formula	space group	system	theory	remark	result
TaZn3	P63/mmc	Nb substituting for Ta (site 2 of 2), 1 in 12	r2SCAN+rVV10	-	DOS near E_F (about ±0.4 eV) 0.307 states/eV per atom
NiAl2O4 spinel	-	Co substitutional on Ni (CoNi), doped with 25% cobalt	GAM	doubtful: the cells may differ in a second way, such as a distortion that only some of them made, so their differences needn't come from the stated change	DOS near E_F (about ±0.4 eV) 0.430 states/eV per atom
sodium copper oxide (Na8Cu5O10)	Cm	-	r2SCAN	-	DOS near E_F (about ±0.4 eV) 0.156 states/eV per atom; spin polarization P close to the Fermi level 80.49 %; maximum local spin moment 0.589 μ_B
Nb-Mo-Ru compound Nb4Mo3Ru7	P2/m	-	HISS	-	DOS near E_F (about ±0.4 eV) 0.353 states/eV per atom
SrRh2Zn2	I4/mmm	neutral Zn-on-Rh antisite (6-fold site), 30-atom cell	SOGGA11	-	DOS near E_F (about ±0.4 eV) 0.572 states/eV per atom
silver tin antimonide (Ag2SnSb)	P21/m	neutral Ag vacancy (VAg) (site 2 of 2), simulation box of 32 atoms	OFR2	-	DOS near E_F (about ±0.4 eV) 0.382 states/eV per atom
Sc-Pd-Ni-Sn compound Sc3Pd2NiSn3	P31m	Sb substitutional on Sn (SbSn), substitution level 1/9	HSE06	-	DOS near E_F (about ±0.4 eV) 0.273 states/eV per atom
copper tin telluride (Cu2SnTe3)	Cm	Se substitutional on Te (SeTe) (next to 3 Cu and 1 Sn), substitution level 1/15	HSE06	-	DOS near E_F (about ±0.4 eV) 0.043 states/eV per atom
Si5C	P2/m	Ga substituting for Si (site 3 of 5), 1 in 20	r2SCAN	-	DOS near E_F (about ±0.4 eV) 0.146 states/eV per atom
TaW3SSe7	Cm	neutral W vacancy (VW) (next to 2 S and 4 Se), simulation box of 24 atoms	rev-vdW-DF2	doubtful: the average over energy may be far from the value at the Fermi level itself, and can even change the other way	DOS near E_F (about ±0.4 eV) 0.423 states/eV per atom
Zr4C2SbAs	P-6m2	neutral Zr vacancy (VZr) (site 2 of 2), simulation box of 32 atoms	r2SCAN	-	DOS near E_F (about ±0.4 eV) 0.415 states/eV per atom
hafnium niobium telluride (HfNbTe4)	P-3m1	Ta substitutional on Nb (TaNb), substitution level 1/4	rVV10	-	DOS near E_F (about ±0.4 eV) 0.492 states/eV per atom
zirconium tantalum aluminum carbide (ZrTa5Al2C4)	P-3m1	vanadium substitutional on Ta (site 3 of 3), substitution level 1/20	HSE06	-	DOS near E_F (about ±0.4 eV) 0.228 states/eV per atom
Ti-Ta-Cr compound TiTaCr4	F-43m	Hf substitutional on Ti (HfTi), substitution level 1/4	r2SCAN+rVV10	-	DOS near E_F (about ±0.4 eV) 0.651 states/eV per atom
Mg-Ti-Co compound MgTi3Co4	R-3m	-	r2SCAN+rVV10	doubtful	DOS near E_F (about ±0.4 eV) 0.379 states/eV per atom; spin polarization P close to the Fermi level 66.45 %; maximum local spin moment 1.178 μ_B
HfSnSe2Te2	P-3m1	Ta substitutional on Hf (TaHf), substitution level 1/4	HSE06+D3(BJ)	-	DOS near E_F (about ±0.4 eV) 0.181 states/eV per atom
hafnium zirconium titanium nitride (Hf4Zr2TiN7)	R3m	O substitutional on N (ON) (site 4 of 7), doped with 4.76% oxygen	PBEsol	-	DOS near E_F (about ±0.4 eV) 0.332 states/eV per atom
titanium tin platinum selenide (TiSnPt2Se8)	C2/m	neutral native Sn interstitial (Sn_i), simulation box of 24 atoms	LDA	-	DOS near E_F (about ±0.4 eV) 0.292 states/eV per atom
Au6Ag2Zn3	C2/m	Hg substituting for Ag, 1 in 6	r2SCAN+SOC	-	DOS near E_F (about ±0.4 eV) 0.241 states/eV per atom
Ta7Ir	Pm-3	neutral Ir-on-Ta antisite (12-fold site), 32-atom cell	vdW-DF3-opt1	-	DOS near E_F (about ±0.4 eV) 0.783 states/eV per atom
Rh-Co compound RhCo2	Fd-3m	Pd substitutional on Rh (PdRh), substitution level 1/8	r2SCAN	-	DOS near E_F (about ±0.4 eV) 0.807 states/eV per atom; spin polarization P close to the Fermi level -70.03 %; total magnetization of the cell 37.66 μ_B; maximum local spin moment 2.080 μ_B
trigonal BaSi2	P-3m1	neutral K interstitial, 54-atom cell	HSE06	doubtful: the cells may differ in a second way, such as a distortion that only some of them made, so their differences needn't come from the stated change	DOS near E_F (about ±0.4 eV) 0.256 states/eV per atom
Ti7VCN7	R3m	As substitutional on N (As_N) (site 5 of 7), doped with 14.3% arsenic	r2SCAN	-	DOS near E_F (about ±0.4 eV) 0.487 states/eV per atom
V2CSi	P63/mmc	-	r2SCAN	-	DOS near E_F (about ±0.4 eV) 0.515 states/eV per atom
Sc2Pd4ZnIn	R-3m	Mg substituting for Sc, 1 in 8	PBEsol	-	DOS near E_F (about ±0.4 eV) 0.521 states/eV per atom
V-Pt-Pd compound VPt12Pd3	P4/mmm	Fe substitutional on Pt (Fe_Pt) (site 2 of 5), doped with 8.33% iron	HSEsol	-	DOS near E_F (about ±0.4 eV) 0.554 states/eV per atom; spin polarization P close to the Fermi level -7.31 %; total magnetization of the cell 9.82 μ_B; maximum local spin moment 3.787 μ_B
hafnium zirconium nickel silicide (Hf2ZrNi2Si3)	C2/m	Ga substitutional on Si (GaSi) (next to 1 Hf, 3 Ni, 1 Si and 4 Zr), doped with 8.33% gallium	WC	-	DOS near E_F (about ±0.4 eV) 0.567 states/eV per atom
Y2PtZn3	Pmm2	In substituting for Zn (next to 2 Pt and 1 Zn), 1 in 24	r2SCAN	-	DOS near E_F (about ±0.4 eV) 0.589 states/eV per atom
Zn-Ga-Al compound Zn2Ga3Al6	R-3m	neutral Al vacancy (VAl) (next to 9 Al and 3 Zn), simulation box of 44 atoms	r2SCAN	-	DOS near E_F (about ±0.4 eV) 0.354 states/eV per atom
VGe2	I4/mmm	-	r2SCAN	-	DOS near E_F (about ±0.4 eV) 0.450 states/eV per atom
HfTiV2Ge2	I4mm	Nb substituting for V, 1 in 10	r2SCAN+SOC	-	DOS near E_F (about ±0.4 eV) 0.554 states/eV per atom
Sr-Zn-Ga compound SrZnGa	P63/mmc	Cd substitutional on Zn (CdZn), substitution level 1/8	PBEsol	-	DOS near E_F (about ±0.4 eV) 0.622 states/eV per atom